Computed values

Calculations on Ti3Te(111) surface [Pm-3m, no. 221] (d_slab = 14.1 Å) with r2SCAN+SOC yield a density of electronic states g(E) within roughly 0.2 eV on either side of the Fermi level of 1.142 states/eV per atom.
With r²SCAN, we obtain for RuAsSe(010) surface [P21/c, no. 14] (d_slab = 9.1 Å) a surface energy γ of 1.2 J/m^2.